Within r2SCAN, dimanganese trisulfide(0001) surface [R-3] (half a plane of Mn termination above 3 S) is found to have a specific surface energy of 0.46 J/m^2.

Within r²SCAN+rVV10, Sc5Sb4Te(100) surface [I4/m] (half a plane of ScTe termination above ScSb) is found to have a specific surface energy of 0.91 J/m^2.

stannous sulfide(010) surface [P2_12_12_1] (half a plane of Sn termination above Sn) was studied in r²SCAN+rVV10, where its specific surface energy equals 0.37 J/m^2.

yttrium oxide fluoride(100) surface [Pnma] (F termination above Y) was studied in r2SCAN, where its specific surface energy equals 1.14 J/m^2.

The (100) surface of A15 Ta3Au [Pm-3n] (ending in half a plane of Ta over Ta2Au) was studied in r2SCAN, where its specific surface energy equals 2.60 J/m^2.

Within r2SCAN, Pt2CuAl(111) surface [P4/mmm] (Pt2CuAl termination above Pt2CuAl) is found to have a specific surface energy of 1.71 J/m^2.

thorium heptaphosphide(001) surface [P2_12_12_1] (half a plane of P termination above 2 P) was studied in r2SCAN, where its specific surface energy equals 0.68 J/m^2.

The (01-12) surface of Zn2GaCr3Te8 [R-3m] (ending in half a plane of Cr2Te4 over Zn) was studied in r²SCAN+rVV10, where its specific surface energy equals 0.55 J/m^2.

C2H5CdN3O5S(110) surface [P-1] (H termination above H, H, H, O, O, CN and H) was studied in r²SCAN+rVV10, where its specific surface energy equals 0.36 J/m^2.

Within r2SCAN, 2-manganese tetraphosphide(010) surface [P-1] (P termination above P and Mn) is found to have a specific surface energy of 1.03 J/m^2.

SrZnPdF6(0001) surface [P312] (half a plane of ZnPd termination above 3 F) was studied in r2SCAN, where its specific surface energy equals 0.65 J/m^2.

Y3Pt(010) surface [Pnma] (Y termination above YPt) was studied in r2SCAN, where its specific surface energy equals 1.05 J/m^2.

NbV2S(100) surface [Cmcm] (NbV2S termination above NbV2S) was studied in r2SCAN, where its specific surface energy equals 2.35 J/m^2.

Within r2SCAN, scandium sesquiselenide(010) surface [C2/m] (ScSe2 termination above Sc2Se2) is found to have a specific surface energy of 0.48 J/m^2.

The (021) surface of ZnPt3O6 [Cmmm] (ending in 2 O over O) was studied in r2SCAN, where its specific surface energy equals 1.36 J/m^2.

Co2Ni(001) surface [Cmcm] (Co2Ni termination above Co2Ni) was studied in r2SCAN, where its specific surface energy equals 2.28 J/m^2.